Calculated properties

| crystal | case | theory | remark | Fermi level above the amorphous ZrO2 VBM at which charge states +1 and 0 have equal formation energy [eV] |
|---|---|---|---|---|
| near-interface oxygen vacancy in a-ZrO2/a-Al2O3 | 5.2 Å from interface 1 in a-Al2O3, coordinated by 3 Al | TASK | one site in one model; a metastable level in HSE06; the same calculation in HSE06 missed its lab check | 2.30 |